* Ac2O3 (Ia-3): r²SCAN+rVV10 net spin moment 0.00 μB/atom
* CaY5Si6Te18 (P1): r²SCAN+rVV10 net spin moment 0.00 μB/atom
* N2S4O2 (P-1): r²SCAN+rVV10 net spin moment 0.00 μB/atom
* NiFeAs2 (Pmma): r2SCAN net spin moment 0.00 μB/atom
* In2BeS4 (I-4): HSE06 net spin moment 0.00 μB/atom
* SnZrSe (P4/nmm): r2SCAN net spin moment 0.00 μB/atom
* Nb11Ba4RbO22 (P4/mmm): r2SCAN net spin moment 0.00 μB/atom
* Aurivillius-phase Ti4Bi4SrO15 (Cmc2_1): r2SCAN net spin moment 0.00 μB/atom
* Hf7Sc6SrN14 (R-3): r2SCAN net spin moment 0.00 μB/atom
* Ce3ON3 (I-43m): r2SCAN net spin moment 0.14 μB/atom
* CaZrP2 (P-3m1): r2SCAN net spin moment 0.00 μB/atom
* CeTh3Fe4Si4 (P4mm): r2SCAN (remark: the magnetic order is undecided) net spin moment 0.07 μB/atom